SrMgAl4 [No. 191] | PBEsol | bulk modulus B: 47 GPa
cesium hydrosulfide [No. 11] | PBEsol | average volume per atom: 29.5 Å^3/atom
Mg3HgS4 [No. 215] | PBEsol | electron effective mass: 0.20 m₀
Cu2ZrS3 [No. 12] | r2SCAN+D3(BJ) | average volume per atom: 18.3 Å^3/atom
lithium phosphide [No. 223] | HSE06 | calculated energy gap: 1.76 eV
Ru2Ni [No. 189] | r2SCAN+rVV10 | D(E) averaged from about 0.2 eV below to about 0.2 eV above EF: 1.111 states/eV per atom
ZrTiCu [No. 123] | r2SCAN | a-axis lattice constant: 3.092 Å | c: 10.82 Å | calculated density: 6.507 g/cm³ | mean distance to the closest neighbouring atom: 2.771 Å
VPd3 [No. 221], +1.5% [111] uniaxial strain | HSE06 (remark: not the ground state) | calculated energy gap: 0.00 eV
BaPd2Si [R-3m] | HSEsol | D(E) averaged from about 0.2 eV below to about 0.2 eV above EF: 0.518 states/eV per atom | average vF: 6.378 10⁵ m/s
Sb2S [No. 129] | rVV10 (remark: without LO-TO splitting) | maximum zone-center phonon frequency (no LO-TO splitting): 195 cm⁻¹
ScIn6GaN8 [No. 156] | HSE06 | calculated energy gap: 1.21 eV
lutetium oxybromide [No. 129] | PET-MAD-S 1.6+D3(BJ) (machine-learned potential) | κl,avg (300 K): 6.724 W/m-K | basal-plane (⊥ c) lattice thermal conductivity at T = 300 K: 9.687 W/m-K | c-axis κ_lat at 300 K: 0.799 W/m-K | mean κ_lat of the monoisotopic crystal at T = 300 K: 6.796 W/m-K
Hf2SnS6 [P-3m1] | LAK (remark: doubtful: it includes the strain energy of another functional's geometry) | ΔEf: -1.40 eV/atom
TiVB4 [P6/mmm], 1 + 1 superlattice | r2SCAN (remark: doubtful: two programs disagree under PBEsol) | ρ(300 K): 8.0 uOhm cm
SrMgO2 [No. 152] | r2SCAN+D4 | static εr: 11.1
TaPd [No. 129] | LDA | average volume per atom: 15.7 Å^3/atom
Ga4PSb3 [No. 65] | LDA | ΔEf: 0.01 eV/atom
LuZr3 [No. 187] | HISS+SOC | average volume per atom: 25.1 Å^3/atom
zirconium ditelluride [No. 166], (0001) biaxial strain, ε = +0.5% | LDA | lowest optical phonon frequency at Γ (imaginary shown as negative): 101.0 cm⁻¹
Ca2Sn2SiP [P4mm] | PBEsol (remark: without LO-TO splitting) | maximum zone-center phonon frequency (no LO-TO splitting): 335 cm⁻¹
LiYS2 [No. 141] | PBEsol | calculated energy gap: 1.79 eV
B3 beryllium sulfide, +1% [110] uniaxial strain | PET-OMat-S+D3(BJ) (machine-learned potential) | energy difference ΔE with respect to the unstrained lattice: 0.712 meV/atom | applied uniaxial stress (σ > 0 for tension): 1.667 GPa
Ga2SeS [P3m1], +1.5% uniaxial strain along [1-100] | rVV10 | calculated minimum direct band gap: 0.558 eV
Mn2C [No. 140] | PBEsol+DMFT | highest long-lived on-site d-electron moment in the paramagnetic (PM) phase: 1.033 μ_B | largest unscreened (instantaneous) d-shell local moment: 2.263 μ_B | quasi-particle mass in units of the bare band mass: 2.303